Computed values

| formula | system | theory | remark | C_Q(¹¹⁵In) [MHz] |
|---|---|---|---|---|
| non-crystalline InGaZnO4 | In atom (bonded to 5 O; 3.78 Å from the defect) at interstitial H (charge -1; as H on metal; nearest metals In at 1.9 Å, In at 2.0 Å, Zn at 3.3 Å, Zn at 3.3 Å and Ga at 3.3 Å) | HSE06 on r2SCAN geometries | such values missed their lab check, which had only other elements; a learned potential made the glass; usually not the lowest form at this charge | -319 |